Computed values

With r2SCAN+rVV10, from the optical spectrum, we obtain for Ca1 Te3 (space group No. 123) an intraband plasma frequency of 7.64 eV.